Computed values

crystal  system  method  remark  change in electron barrier height at the top interface relative to the stoichiometric interface [eV]
shorted Hf0.5Zr0.5O2-based FeCAP (Pca21 phase, (001) orientation) with CoSi2(001) electrodes terminated by silicon  8 cation planes thick, ordered alloy, fluorite-type CoSi2 strained to fit the film, abrupt single-domain model, polarization counted from cubic fluorite, with 1/2 N added for each outermost cation at its top interface, polarized away from the top interface  LDA on r2SCAN+rVV10 geometries  not checked against measurements; the electrode is strained by up to 5.1%  -0.27
shorted FeCAP made of (001)-oriented Pca21 Hf0.5Zr0.5O2 and W(110) electrodes  bcc tungsten constrained to the film's in-plane cell, ordered alloy 8 cationic layers thick, one domain, sharp interfaces, 1/2 surplus hydrogen per outer-layer cation on the top-electrode side, polarization defined against cubic fluorite and pointing to that side  LDA on r2SCAN+rVV10 geometries  not checked against measurements  -0.14